Crystal	Space group	System	Method	Result
Y2Cu2Sn	Cmmm	-	r²SCAN	Y 4d projected DOS at the Fermi level (states/eV per Y atom) 1.18; Cu 3d projected DOS at the Fermi level (states/eV per Cu atom) 0.091; Sn 5s projected DOS at the Fermi level (states/eV per Sn atom) 0.036; Sn 5p projected DOS at the Fermi level (states/eV per Sn atom) 0.38
Pd2Sr2Ba	Cmc2_1, no. 36	-	r2SCAN+rVV10	real part of the dielectric function at 633 nm -2.2; imaginary dielectric function ε2(633 nm) 9.9
Sn4Ga	C2/m, no. 12	recoil-free γ-ray resonance absorption by tin-119	r²SCAN	mean isomer shift δ with respect to CaSnO3 or SnO2 2.76 mm/s
KCa4(BO3)3	Ama2	-	r2SCAN + SOC	valence-band spin splitting 0.00 meV; energy separation of the spin-split conduction bands 0.00 meV
CuK2Br4	P4/mmm, no. 123	-	HSE06	highest Cu on-site moment magnitude within atom-centered spheres 0.53 μ_B
BeRaSiO4	Cm, no. 8	-	r²SCAN	electron effective mass m* 0.44 m_e
NaKRb2Cl4	Imma, no. 74	-	r2SCAN+rVV10	atomic volume 30.3 Å3/atom
Ir2ScY	Cmmm, no. 65	-	r²SCAN	optical reflectivity R at 450 nm 29 %; optical reflectivity R at 550 nm 51 %; optical reflectivity R at 633 nm 66 %; optical reflectivity R at 650 nm 68 %